First-principles data

ωB97M-V/C-PCM//B3LYP-D4 gives the cleavage of the Si–O bond by H₂SO₄ in water for the Si(OH)₃-OSiH₃ cluster model of SiO₂ (explicit solvation by 3 extra waters, 1 molar etchant in preassociated form, associative channel) (remark: this method missed its lab check; the change with temperature is unreliable) a log10 of the Eyring rate constant per bond (s⁻¹) at 80 °C and 1 M preassociated etchant of 1.6 and a log10 of the Eyring rate constant per bond (s⁻¹) at 160 °C and 1 M preassociated etchant of 1.8.

r2SCAN+rVV10 predicts that the etch step (*Ge)2(*SiH)GeH + H2O(g) + H2O(g) → (*Ge)2(*SiH)Ge(OH) + H2(g) + H2O(g) (H2O replacing H, with a second H2O as the proton's relay) on Si0.5Ge0.5(100)-(2×1), with one H on each dimer atom (1.22 nm² cell) (remark: not checked against measurements; one random arrangement of the alloy) has a pre-reaction coadsorption energy of both molecules, negative when bound of -0.66 eV, a ΔE (separated reactants → separated products) of 0.00 eV, an energy of reaction from the isolated reactants to the adsorbed products, without desorption of -0.56 eV and a co-desorption energy of the two gaseous products of 0.56 eV.

HSE06 on r2SCAN geometries predicts that β-Ga₂O₃ (space group C2/m) doped with 1.6×10²¹ cm⁻³ Si (4.17% substitution on the Ga sublattice) (periodically repeated neutral dopants, site with 4 O neighbors and point symmetry m, r2SCAN lattice constants of the pristine host, no SOC) (remark: not checked against measurements) has a band velocity at EF normalised to the undoped value after correction for band folding by the dopant array of 1.02, a fraction of spectral weight remaining in the unfolded band at the Fermi surface (FS) of 98 %, a silicon admixture in the band at the Fermi energy of 0.8 % and a projected weight of the undoped band on the atom to be replaced, at the Fermi surface of 2.0 %.

DD-RSH-CAM gives the Cr_Al defect in zinc-blende aluminium phosphide (remark: this method missed its lab check on levels) a spectral width of the emission at T = 300 K (e⁻ capture, initial q = 0) of 0.30 eV.

ωB97X-D3(BJ) predicts that gaseous Al(CF3)Cl (name: chloro(trifluoromethyl)aluminium) has a vibrational zero-point energy of 0.404 eV, a min. harmonic vib. freq. of 26 cm-1 and a highest harmonic vibrational frequency of 1167 cm-1.

rev-vdW-DF2//r2SCAN+rVV10 predicts that the etch step HCl(g) → Cl (on 1 Ti) + H (on 1 O) (HCl splitting its H-Cl bond, starting over Ti and O) on fluorinated anatase TiO2(001), with 4.7 terminal F per nm² (in-plane supercell area: 1.28 nm2) (remark: not checked against measurements; other bonds change too) has a ΔE of the same dissociation (separated reactants → most stable product found, not necessarily bonded as written) of -0.54 eV.

LAK on r2SCAN geometries gives a Zn atom (bonded to 4 O at 1.93 to 2.06 Å) in amorphous InGaZnO_x (In/Ga/Zn molar ratio 1/1/2) (defect-free, melt-quenched sample 5) (remark: such values missed their lab check; a learned potential made the glass) a ⁶⁷Zn quadrupole coupling constant (C_Q) of 17.2 MHz.

r2SCAN predicts that the threading dislocation of pure edge character (Burgers vector a) in aluminum nitride (AlN) [P6₃mc] (Burgers vector 1/3⟨11-20⟩, line along [0001], glide plane (1-100), core structure: 4 ring, dipole array with cores 18 Å apart) (remark: the same calculation in HSE06 missed its lab check) has an energy of the highest occupied state above the bulk valence band maximum, for a bulk band gap of 4.91 eV of 0.56 eV and an energy of the lowest empty state with respect to the top of the bulk valence band, at a bulk energy gap of 4.91 eV of 4.13 eV.

RPBE//rev-vdW-DF2 gives the reaction MoCp(CO)2(NO)* → Mo(CO)2(NO)* + (Cp)* on Mo(110) precovered with 4.6 H per nm² (periodic surface cell of 1.75 square nanometres) (remark: DFT didn't follow the whole path) a forward activation barrier from the adsorbed reactant of 2.92 eV and an energy of the activated complex relative to the reactant in the gas phase of -0.50 eV.

B2GP-PLYP-D3(BJ)//ωB97X-D3(BJ) predicts that gaseous CrOF⁻ (quintet, anion of: fluorooxochromium) has a ΔE_elec(triplet − quintet) of 0.38 eV.

TASK on r2SCAN geometries gives the (111) coherent twin boundary in gallium(III) phosphide (GaP) [F4̄3m] (ortho-twin, one boundary per 34 Å) (remark: not checked against measurements; a shift away from the gap comes only from the repetition) a theoretical BGN of 0.006 eV, a VBM shift relative to the perfect crystal of 0.011 eV and a conduction band minimum relative to that of the pristine bulk of 0.005 eV.

HSE06 on r2SCAN+rVV10 geometries predicts that polar orthorhombic (Pca21) Hf₀.₅Zr₀.₅O₂ with Y on 12.5% of the cation sites and Ta on 12.5% of the cation sites (zero stress, one Hf₁₂Zr₁₂Y₄Ta₄O₆₄ SQS supercell, coherent switching path through the t-phase) (remark: not checked against measurements) has a polarization switching barrier of 38.4 meV per formula unit.

HISS predicts that the Re_Si defect in quartz (silicon dioxide) [P3₂21] (M_tot = 4 μ_B at q = -1, M_tot = 3 μ_B at q = -2, metastable state at q = -2) (remark: the spin is unsure; a lower electronic state was found; such values missed their lab check) has a vertical photoionization energy for electron emission from charge state -2 of 3.67 eV and a photon energy of vertical emission on hole capture at charge -2, if radiative of 5.30 eV.

a collision-limit estimate on ωB97M(2)//PBE0-D3(BJ) gives the gas-phase reaction ZrMe4 → ZrMe3 + Me (remark: not checked against measurements) an upper limit of log10 k∞ (k∞ in s⁻¹) at 200 °C of -16.2, an upper limit of log10 k∞ (k∞ in s⁻¹) at 300 °C of -10.1 and an upper limit of log10 k∞ (k∞ in s⁻¹) at 400 °C of -5.8.

ωB97M-V//r2SCAN+rVV10 gives HNMe2 adsorbed on β-Si3N4(0001) with 6.0 NH2 and 6.0 NH per nm² (molecular adsorption, coverage 0.67 nm⁻²) (remark: not checked against measurements) a ΔE_ads (negative means binding) of -0.41 eV.

PBE0-D3(BJ)/SMD//B3LYP-D4 gives the aqueous cleavage of the Ge-H bond of GeH(GeH3)2-H (a cluster model of germanium) by water (helped by NH3) (1 M etchant, +3 explicit H2O, direct reaction, no adduct formed) (remark: this method missed its lab check; the change with temperature is unreliable; ωB97M-V's barriers for Ge and SiGe are far above those from measured etch rates) a lg(k/s⁻¹) per bond from Eyring theory at 80 °C and c(etchant) = 1 mol/L of -8.9.

HSE06 on r2SCAN geometries gives a Ga atom (bonded to 4 O; 2.91 Å from the defect) at an O vacancy (charge 0; the missing O was bonded to 2 In and 1 Ga; nearest metals In at 1.7 Å, In at 1.8 Å, Ga at 2.2 Å, Ga at 2.9 Å and In at 3.4 Å) in amorphous InGaZnO₄ with a low mass density of 5.24 g cm⁻³ (remark: such values missed their lab check; a learned potential made the glass; the sign means little, as η is near 1) a C_Q (e²qQ/h) of ⁷¹Ga of 11.4 MHz.

RPBE on rev-vdW-DF2 geometries predicts that one Cr atom on free-standing pristine monolayer 1H-NbS2 (remark: not checked against measurements; assumes that the spin changes freely) has a barrier to cross the sheet from its landing position of 2.86 eV.

rev-vdW-DF2 predicts that the clean Pd(111) surface with adsorbed ethanol (molecular adsorption, coverage 0.95 nm⁻²) has a d_min(O_ads-Pd_surf) of 2.33 Å.

ωB97X-D3(BJ) gives an intermediate in the gas-phase ligand metathesis SiCl₄ + AlH₃ → SiHCl₃ + AlH₂Cl (singlet state, old and new bonds both present) a length of the Si–Cl bond that is cleaved in the reaction of 2.20 Å, a Si-Cl Mayer bond order (bond broken by the reaction) of 0.80, a length of the Al–H bond that is cleaved in the reaction of 1.67 Å, an Al-H Mayer bond order (bond broken by the reaction) of 0.46, a Si-H bond distance (bond that forms during the reaction) of 1.68 Å and a Mayer bond index of the Si-H bond that the reaction creates of 0.47.

r2SCAN+rVV10 with PBEsol's Born charges and ε∞ gives the Ruddlesden–Popper (RP) compound Ca₂HfO₄ ((001) film at +2% biaxial strain, space group Pbca, the ideal Ruddlesden-Popper cell's axes a ≤ b, single domain at 0 K and fixed strain) (remark: not checked against measurements) an out-of-plane εr between E = −1 and +1 MV/cm of 12.8, an induced OOP polarization at a bias field of 1 MV/cm of 1.05 μC cm⁻² and an energy density ∫E dP on charging to 1 MV/cm along the surface normal of 0.52 J/cm³.

r2SCAN predicts that C segregant at the Σ3 (111)[11̄0] STGB in bcc W (lowest-energy interstitial site, one solute atom per 0.70 nm²) (remark: this method missed its lab check) has an energy of the segregated solute minus that of the solute on an interstitial site in bulk W of -3.19 eV.

r2SCAN predicts that I migration by the interstitial mechanism in Cu [Fm-3m] (at rest I takes a site of Cu and pushes that atom out, at the highest saddle for diffusion in three dimensions, I next to 8 Cu, host Cu displaced off the lattice sites) has a shortest iodine-copper distance of 2.31 Å, a d(I–V_Cu) with the vacancy at the nearest ideal Cu site of 1.39 Å and an I jump distance of 2.32 Å.

scalar-relativistic r2SCAN predicts that an isolated neutral B–N atom pair (most stable electronic state found) has an ε_HOMO(R = 0.05 Å) of -4.51 eV, an ε_HOMO(R = 0.07 Å) of -4.41 eV, an ε_HOMO(R = 0.1 Å) of -4.11 eV, an ε_HOMO(R = 0.125 Å) of -3.61 eV, an ε_HOMO(R = 0.15 Å) of -3.39 eV and an ε_HOMO(R = 0.2 Å) of -3.37 eV.

r2SCAN+rVV10 gives wurtzite GaN containing 33.3 at.% gadolinium relative to total cations (fully relaxed, single Ga₃₂Gd₁₆N₄₈ SQS, single domain) (remark: this method missed its lab check) a d33 of 14.1 pm/V, a d31 of -6.7 pm/V, a d15 of -6.9 pm/V and a d33,f of a substrate-clamped film along the c axis of 7.08 pm/V.

r2SCAN predicts that the Cᵢ defect in m-zirconium dioxide (charge +2, C1 symmetry, atom: the defect's C, with 2 O and 2 Zr as neighbours) has an Einstein frequency along the stiffest axis (all other atoms fixed) of 1072 cm-1, a middle principal Einstein frequency of the atom with the rest of the lattice held fixed of 983 cm-1 and a ν̃_E (softest axis, all other atoms fixed) of 553 cm-1.

RPBE//r2SCAN+rVV10 predicts that the reaction HfCl2* + 2 F* → Hf vacancy + HfF2Cl2(g) at a top Hf atom (originally bonded to 6 F) on HfOF₂ in amorphous form (in-plane supercell area: 1.39 nm2) (remark: not checked against measurements; one site of one small amorphous model) has a desorption energy of the etching product of 0.21 eV.

r2SCAN-D4/SMD//B3LYP-D4 gives the H₃O⁺-assisted cleavage of the Si–N bond of Si(OH)₃-NHSi(OH)₃ (a Si3N4 model cluster) by HF in water (explicit solvation by 3 extra waters, 1 molar etchant in preassociated form, associative channel) (remark: this method missed its lab check; ωB97M-V's Si-N barriers are far below those from measured etch rates) a Δ‡G at 25 °C (greatest increase from the reactants or any preceding local minimum) of 20.2 kJ/mol and a log10 of the Eyring rate constant per bond (s⁻¹) at 25 °C and 1 M preassociated etchant of 9.3.

r2SCAN-D4//ωB97X-D3(BJ) predicts that gaseous AsMe2(iPr) (name: isopropyldimethylarsine) has an IP_ad of 7.65 eV.

rev-vdW-DF2 on r2SCAN+rVV10 geometries predicts that K adatom on free-standing 1L 1H-WS₂ with a WS6 nanopore (one W and all six S bonded to it absent) (remark: the same calculation in r2SCAN+rVV10 missed its lab check; the empty opening is metastable) has an E_ads at the most favorable site, referenced to the isolated atom, positive for binding of 3.35 eV, a saddle-point energy for passing through, measured from the free-atom limit of -2.08 eV, a ΔE at the most stable site, relative to an adatom on the defect-free sheet of -2.17 eV and an energy relative to an adatom on the pristine sheet at the transition state for passing through of -0.91 eV.

rev-vdW-DF2 gives the bond scission of adsorbed Al(C₂H₅)(CH₃) that gives Al(C₂H₅)* and CH₃* on the Al-terminated (110) surface of Al₃Ta (remark: the saddle has no imaginary mode on a rigid slab) a TS Al···C distance (bond cleavage) of 3.40 Å, a transition-state net Bader charge of the adsorbate of -0.77 e and a zero-point energy correction to the forward activation energy of 0.01 eV.

r2SCAN+rVV10 gives the reaction Hf(CH3COO)3* + F* → Hf vacancy + HfF(CH3COO)3(g) at a top Hf atom (originally bonded to already come out onto the surface, 6.3 Å from its site, and has 6 F) on fluorinated m-HfO₂(1̄11) with 18.3 F/nm² (1.31 nm² supercell with the surface rebuilt) (remark: not checked against measurements; includes a rearrangement of the surface; the surface has many rebuilt forms, and lower ones may exist; the surface is metastable, as it has a lower form) a desorption energy of the etching product of 4.36 eV.